Simulation summary

Task: estimate the r²SCAN+rVV10 result for CO adsorbed on GaN(10-10), with one F on each top Ga and one H on each top N (coverage 1.01 × 10¹⁴ cm⁻², molecular state).
Answer: nearest nonbonded approach of adsorbate C to surface Ga 3.57 angstrom and largest C-O bond length change, adsorbed minus free molecule -0.003 angstrom